At the r²SCAN level, Li₂₉Mg₆Ni₄ (I4/mmm) shows a ρ of 1.30 g/cm³, a formation energy with respect to competing phases of 29 meV/atom, a cohesive energy Ec of 1.92 eV atom⁻¹ and a total density of states (TDOS) at EF of 0.45 per eV per atom. According to r²SCAN, Hf₇N₁₄NaSc₆ (R3̄) has a ρ of 8.93 g/cm³, a formation energy with respect to competing phases of 10 meV/atom, a cohesive energy Ec of 6.90 eV atom⁻¹ and a total density of states (TDOS) at EF of 0.19 per eV per atom. At the r²SCAN level, CsF₁₂K₃Mg₄ (Cmcm) shows a ρ of 3.54 g/cm³, a formation energy with respect to competing phases of 17 meV/atom and a cohesive energy Ec of 4.57 eV atom⁻¹. According to r²SCAN+D4, AlMo3Si2ON8H3 (P3m1) has a ρ of 4.76 g/cm³ and a formation energy with respect to competing phases of 22 meV/atom. At the r²SCAN level, Au₃C₄Mo₂Ti₃ (P6₃/mmc) shows a ρ of 10.69 g/cm³, a formation energy with respect to competing phases of 43 meV/atom, a cohesive energy Ec of 6.00 eV atom⁻¹ and a total density of states (TDOS) at EF of 0.47 per eV per atom. At the r²SCAN level, Au₅InMn (Cm) shows a ρ of 15.31 g/cm³, a formation energy with respect to competing phases of 20 meV/atom, a cohesive energy Ec of 3.43 eV atom⁻¹ and a total density of states (TDOS) at EF of 0.25 per eV per atom. According to r²SCAN, N₄Re₂Zn (Pnnm) has a ρ of 10.82 g/cm³, a formation energy with respect to competing phases of -81 meV/atom and a cohesive energy Ec of 5.28 eV atom⁻¹. At the revTPSS level, Ti2ZnN (Cmcm) shows a ρ of 5.84 g/cm³ and a total density of states (TDOS) at EF of 0.56 per eV per atom. At the r²SCAN level, As₃CsIr₂Ru (P2₁/m) shows a ρ of 8.03 g/cm³, a formation energy with respect to competing phases of 241 meV/atom, a cohesive energy Ec of 4.56 eV atom⁻¹ and a total density of states (TDOS) at EF of 0.31 per eV per atom. At the r²SCAN+rVV10 level, CsHf₂₄Sb₂₀Te₈ (P6̄m2) shows a ρ of 8.59 g/cm³, a formation energy with respect to competing phases of 42 meV/atom, a cohesive energy Ec of 5.18 eV atom⁻¹ and a total density of states (TDOS) at EF of 0.44 per eV per atom. At the r²SCAN level, NiPTa (Pnma) shows a ρ of 11.76 g/cm³, a formation energy with respect to competing phases of 1 meV/atom, a cohesive energy Ec of 6.11 eV atom⁻¹ and a total density of states (TDOS) at EF of 0.13 per eV per atom. According to r²SCAN, BaLaPd₂ (Pbcm) has a ρ of 7.20 g/cm³, a formation energy with respect to competing phases of -1 meV/atom, a cohesive energy Ec of 4.26 eV atom⁻¹ and a total density of states (TDOS) at EF of 0.62 per eV per atom. At the OFR2 level, Ga₃Ni₈Sn₁₀Zn₃ (R3m) shows a ρ of 8.14 g/cm³ and a total density of states (TDOS) at EF of 0.34 per eV per atom. According to r²SCAN, Ge₆SbSc₂Te₁₂Y (C2/m) has a ρ of 5.61 g/cm³, a formation energy with respect to competing phases of 53 meV/atom and a cohesive energy Ec of 3.49 eV atom⁻¹. According to r²SCAN+rVV10, BiMg3I3 (I4132) has a ρ of 4.08 g/cm³ and a cohesive energy Ec of 2.54 eV atom⁻¹. At the r²SCAN+rVV10 level, Nb₅Pb₆Se₁₆ (Cm) (NM calculation) shows a ρ of 7.36 g/cm³, a cohesive energy Ec of 4.38 eV atom⁻¹ and a total density of states (TDOS) at EF of 0.661 per eV per atom.